Co(tmeda)Cl2 adsorbed on Co/Si-terminated CoSi(100) precovered with 20.5 Co per nm² (1.56 nm² cell, tmeda: tetramethylethylenediamine) was studied in rev-vdW-DF2 (remark: an adsorbed state may be short-lived; it may split as it lands), where its shortest bond from adsorbate Co to surface Co equals 2.37 Å, its shortest bond from adsorbate Cl to surface Co equals 2.27 Å, its longest Co-N bond length within the adsorbate equals 2.21 Å, its longest C-N bond length within the adsorbate equals 1.49 Å, its C-C bond length within the adsorbate equals 1.52 Å and its longest Co-Cl bond length within the adsorbate equals 2.48 Å.